Calculated properties

When Rb2BiSbO4 (C2) is calculated with HSE06 (remark: doubtful: it includes the strain energy of another functional's geometry), the energy of mixing from RbSbO2 and RbBiO2 in the C2/c structure is 1.004 meV/atom.